Computed values

GdScGe in I4/mmm, No. 139 was studied in PBEsol, where its current polarization (j_maj − j_min)/(j_maj + j_min) equals -4 %.